DFT results

| formula | space group | theory | bulk over shear modulus | longitudinal sound speed [km/s] | transverse sound speed [km/s] | mean sound speed [km/s] | Debye temperature [K] | minimum lattice thermal conductivity [W/(m K)] |
|---|---|---|---|---|---|---|---|---|
| Cr₄InNiS₈ | F4̄3m | r²SCAN | 2.16 | 5.86 | 3.14 | 3.50 | 397 | 0.98 |